Simulation summary

Sc$_{8}$As$_{4}$S$_{3}$ [C2/m]
functional: r2SCAN
Allen-Dynes logarithmic average frequency ω$_{ln}$ calculated with the r2SCAN functional: 22.3 meV
twice the first moment of the Eliashberg function α²F(ω) in r2SCAN: 194 meV²

K$_{3}$PaO$_{4}$ [Cmmm]
functional: HSE06
net spin moment: 0.00 μB per atom

BaZnB2O5 [C2]
functional: HSE06
theoretical energy gap: 5.45 eV

LiPu4Ir3 [Im-3m]
functional: r²SCAN, with independent particles
thin-film extinction coefficient (k) at λ = 193 nm: 2.20
film n at 193 nm: 1.40

Cu$_{3}$GeSe$_{4}$ [I-42m]
functional: r²SCAN+rVV10
elastic shear modulus: 26 GPa
Young's modulus of elasticity: 70 GPa

FeSb$_{3}$O$_{7}$ [P2$_{1}$]
functional: HSE06
theoretical minimum direct energy gap: 2.66 eV

Ti$_{4}$SnO$_{10}$ [P-1]
functional: HSE06
theoretical energy gap: 3.45 eV

Cs$_{2}$Li$_{2}$GeO$_{4}$ [P-1]
functional: r2SCAN
ΔE$_{f}$: -1.98 eV atom⁻¹

MnCrF$_{5}$ [C2/c]
functional: r²SCAN+U
remark: without scattering by spins
a-axis lattice thermal conductivity κ$_{lat}$ at 300 K (r2SCAN+U, phonon BTE): 2.60 W/(m K)
b-axis κ$_{L}$ at 300 K from the phonon BTE with r2SCAN+U: 1.30 W/(m K)
c-axis lattice thermal conductivity at 300 K from the Boltzmann transport equation with r2SCAN+U: 2.14 W/(m K)
lattice thermal conductivity along the most conductive direction at 300 K (BTE, r2SCAN+U): 2.67 W/(m K)
average lattice thermal conductivity of the isotopically pure crystal at 300 K (BTE, r2SCAN+U): 2.04 W/(m K)

LaS$_{2}$ [Pnma]
functional: r2SCAN
elastic shear modulus: 41 GPa
Young's modulus of elasticity: 103 GPa

Cs$_{3}$Tl$_{7}$Bi$_{4}$ [Immm]
functional: r²SCAN+rVV10
density: 8.62 g/cm^3
E$_{compound}$ − E$_{competing}$ phases: 25 meV/atom
cohesive energy: 2.32 eV atom⁻¹
electronic DOS g(E$_{F}$): 0.46 per eV per atom

Ti$_{3}$MoC$_{4}$ [R-3m]
functional: G0W0@r²SCAN
hot-electron lifetime at 2 eV (G0W0): 8.3 fs
electron inelastic mean free path λ at 2 eV in the G0W0 approximation: 2.2 nm
electron inelastic mean free path λ at 5 eV in the G0W0 approximation: 1.6 nm
inelastic lifetime τ of 2 eV holes in the G0W0 approximation: 14.4 fs
inelastic mean free path (IMFP) of 2 eV holes from G₀W₀: 7.5 nm

Mg$_{2}$ZnAs$_{2}$ [P3m1]
functional: HSE06
theoretical minimum direct energy gap: 1.43 eV
theoretical energy gap including spin-orbit interaction: 1.06 eV

InNbS$_{2}$ [P-6m2]
functional: r²SCAN+rVV10
volume: 19.7 Å³/atom

G-phase Nb$_{6}$Co$_{16}$Si$_{7}$
functional: r2SCAN
max. atomic moment: 1.23 Bohr magnetons
saturation magnetic polarisation J$_{s}$: 0.00 T
absolute spin polarisation at the Fermi level: 0.00 %
lowest energy among non-FM spin configurations, referenced to FM: -19 meV per magnetic atom

K2Te2 [P63/mmc]
functional: HSE06
theoretical minimum direct energy gap: 1.46 eV

Ba$_{5}$Ta$_{4}$O$_{15}$ [P-3m1]
functional: r2SCAN
density: 7.94 g/cm^3
E$_{compound}$ − E$_{competing}$ phases: -41 meV/atom
cohesive energy: 6.84 eV atom⁻¹

BaSr$_{8}$Ca$_{4}$ [I4/m]
functional: r²SCAN, from the optical spectrum
Drude plasma frequency: 2.22 eV

CaBi2 [C2/m]
functional: the RPA on two polymorphs (on r²SCAN's orbitals)
ΔE$_{RPA}$ (this structure minus the other): 142 meV/atom

Zr$_{3}$AlO [Pm-3m]
functional: r2SCAN
bulk elastic modulus: 142 GPa

Sc$_{3}$MoN$_{4}$ [P-1], temperature: 300
functional: Boltzmann equation in r²SCAN
mean ratio of phonon line width to phonon frequency at 300 K (DFT-BTE, r2SCAN): 0.79 %

K$_{2}$PtS$_{2}$ [Immm], temperature: 600, bands: hse06, carriers: electrons, doping: 19
functional: AMSET without the carriers' screening of phonons (r²SCAN's bands fitted to HSE06's, with spin-orbit coupling)
n-type Seebeck coefficient S (10¹⁹ cm⁻³, 600 K, AMSET): -504 uV/K
AMSET-calculated power factor (PF) at 600 K, maximised over electron concentration: 12.2 μW/(cm K²)
AMSET power factor at 600 K and optimal electron doping along the most favourable axis: 25.1 μW/(cm K²)
n-type power factor anisotropy at 600 K (AMSET, best-axis peak over worst-axis value at the same doping): 832.2
peak n-type ZT at 600 K with an assumed lattice thermal conductivity: 0.55

Na$_{2}$Sc(CO$_{3}$)(PO$_{4}$) [P2$_{1}$/m]
functional: PBE0
static relative permittivity: 6.6

LaGdO$_{2}$ [R-3m]
functional: HSE06
theoretical energy gap: 0.00 eV